Computed values

We ran RPBE//rev-vdW-DF2 on the reaction Si3H8* → SiH3SiHSiH3* + H* on Si-terminated C49-TiSi2(021) (axes a < c < b) (remark: further bonds break past the saddle) and found that its apparent activation energy relative to the gas-phase reactant is 0.29 eV.